{"compound": "Al(acac)Cl2 adsorbed on Al/Sc-terminated Al3Sc(111)", "system": "acac: acetylacetonate", "method": "rev-vdW-DF2", "remark": "this method missed its lab check on binding energies", "adsorption free energy in the harmonic approximation at 200 °C and 10 Pa [eV]": -0.42, "adsorption free energy in the harmonic approximation at 300 °C and 10 Pa [eV]": -0.11, "adsorption free energy in the harmonic approximation at 400 °C and 10 Pa [eV]": 0.19}
{"compound": "a-InGaZnO (In:Ga:Zn = 4:1:1)", "system": "O atom (bonded to 3 In and 1 Ga; 3.75 Å from the defect) at an O vacancy holding one H (charge -1; as H on metal; the missing O was bonded to 2 In, 1 Ga and 1 Zn; nearest metals Zn at 1.8 Å, In at 1.8 Å, Zn at 2.5 Å, In at 2.7 Å and In at 3.5 Å)", "method": "DFT-r2SCAN", "remark": "such values missed their lab check; a learned potential made the glass; it may ionize in a larger cell; metals trap two of the electrons, and in HSE06 such forms are almost never as stable as charge +1", "¹⁷O quadrupolar coupling constant C_Q [MHz]": -3.35, "η_Q": 0.44}
{"compound": "bare Cu(111) slab", "system": "reaction HfCp(NMe2)3 → C11H22HfN3* + H* (by C-H scission; HfCp(NMe2)3 = (cyclopentadienyl)tris(dimethylamido)hafnium) at a full inhibitor layer of 2,2,6,6-tetramethyl-3,5-heptanedione (enol) (bound by Hthd → C11H19O2* + ½ H2; 1.3 per nm²), less one molecule per cell,, 1.48 nm² surface unit cell, gas-phase pressure of 10 Pa", "method": "transition-state theory on optB88-vdW//r2SCAN+rVV10", "remark": "not checked against measurements; a product has no bond to the surface, and might desorb; assumes that the H is carried off; the inhibitors move aside, over an unknown barrier; with estimated vibrations", "log10 of the site-normalised net rate (s⁻¹) at 150 °C, parallel reactions not considered": 4.1, "log10 of the site-normalised net rate (s⁻¹) at 250 °C, parallel reactions not considered": 4.1, "log10 of the site-normalised net rate (s⁻¹) at 350 °C, parallel reactions not considered": 3.9}
{"compound": "CH3CH(C)NCHCNCCH2* + O* → CH3CH(C)NCHCNCCH* + OH* on Ni(111)", "method": "harmonic transition-state theory on rev-vdW-DF2", "remark": "this method missed its lab check on barriers", "lg(k_f/s⁻¹) at 200 °C, site-normalised, unit coverages": 4.9, "lg(k_f/s⁻¹) at 300 °C, site-normalised, unit coverages": 6.4, "lg(k_f/s⁻¹) at 400 °C, site-normalised, unit coverages": 7.5, "lg(k_rev/s⁻¹) at 300 °C, site-normalised, unit coverages": 6.8}
{"compound": "dissociation of adsorbed CO into C* and O* on Ru(0001)", "method": "optB88-vdW//rev-vdW-DF2", "remark": "the same calculation in rev-vdW-DF2 missed its lab check", "activation energy from the adsorbed reactant [eV]": 2.13, "E_TS − E(gas-phase reactant) [eV]": 0.14}
{"compound": "polar orthorhombic (Pca21) Hf0.5Zr0.5O2 with La on 6.25% of the cation sites and compensating vacancies on 1.56% of the O sites", "system": "zero pressure, single Hf15Zr15La2O63 SQS realization, uniform (no nucleation or domain walls) switching via Pbcm with through-plane O displacement past the cations", "method": "HSE06 on r2SCAN+rVV10 geometries", "calculated E_gap (at the transition state) [eV]": 5.05}
{"compound": "aqueous cleavage of the Si-O bond of Si(OH)2-O in the ring Si(OH)2O(Si(OH)2O)3 (a cluster model of SiO2) by HF with H3O⁺", "system": "reactants plus 3 explicit H2O, preformed etchant complex conc. 1 M, associative mechanism", "method": "PBE0-D3(BJ)/SMD//B3LYP-D4", "remark": "this method missed its lab check", "Gibbs free energy of association of the separated reactants into the reactant complex at 25 °C [kJ mol⁻¹]": 1.9, "Gibbs free energy difference ΔG at 25 °C of transition state 1 (Si-F formation accompanied by H transfer) with respect to the sum of the isolated reactants [kJ mol⁻¹]": 45.6, "G(first intermediate, adduct) − G(separated reactants) at 25 °C [kJ mol⁻¹]": 23.8, "free energy of intermediate 2 (an adduct) with respect to the isolated reactants at 25 °C [kJ mol⁻¹]": 29.0, "Gibbs energy ΔG of transition state 3 (hydrogen transfer step) with respect to infinitely separated reactants at 25 °C [kJ mol⁻¹]": 45.7, "Gibbs energy of the third reaction intermediate (adduct) minus the summed Gibbs energies of the individual reactants at 25 °C [kJ mol⁻¹]": 37.6}
{"compound": "Ga in place of one Ni atom 3.8 Å below the Si-terminated NiSi2(111) surface", "method": "BEEF-vdW on rescaled rev-vdW-DF2 geometries", "remark": "the same calculation in rev-vdW-DF2 missed its lab check on pure metals", "substitution energy ΔE_sub (Ga source: GaH3 gas minus 3/2 H2, Ni sink: bulk ferromagnetic Ni) [eV]": 1.88}
{"compound": "amorphous form of In2O3", "system": "O atom (neighbours In at 2.07 Å (which has 4 O), In at 2.13 Å (4 O), In at 2.26 Å (5 O), In at 2.29 Å (5 O); 3.95 Å from the defect) at an O vacancy (charge +2; the missing O was bonded to 4 In; nearest metals In at 2.2 Å, In at 2.3 Å, In at 2.3 Å, In at 2.7 Å and In at 3.6 Å)", "method": "LAK ΔSCF on r2SCAN geometries", "remark": "not checked against measurements; a learned potential made the glass; includes a lasting rearrangement of the glass; without the cell's charged background, about 0.2 eV higher per unit of positive charge", "O 1s core-level binding energy shift relative to the O average in the defect-free film [eV]": 1.08}
{"compound": "atomic F adsorbed on fluorinated monoclinic ZrO2(-111), with 18.0 F per nm²", "system": "coverage 0.75 per nm²", "method": "HSE06-D3//r2SCAN+rVV10", "remark": "not checked against measurements; the surface is metastable, as it has a lower form; a bond of the surface opens", "adsorption energy (negative if bound) [eV]": -1.55, "adsorption energy per half F2 molecule consumed, free F2 as reference [eV]": -0.77}
{"compound": "a-InGaZnO4 (low density, 5.24 g/cc)", "system": "Ga atom (bonded to 4 O; 3.67 Å from the defect) at an O vacancy (charge +2; the missing O was bonded to 1 In and 2 Ga; nearest metals Ga at 1.9 Å, Ga at 2.0 Å, In at 2.6 Å, In at 3.0 Å and Zn at 3.5 Å)", "method": "HSE06 on r2SCAN geometries", "remark": "such values missed their lab check; a learned potential made the glass", "C_Q(⁷¹Ga) [MHz]": -9.8}
{"compound": "Mn solute at the Σ9(114)[1-10] STGB in fcc Ir", "system": "replacing iridium 1.7 Å from the grain-boundary plane, one solute atom for every 1.25 nm²", "method": "DFT-r2SCAN", "remark": "this method missed its lab check", "E_seg relative to a substitutional site in bulk Ir (negative if bound) [eV]": -0.11}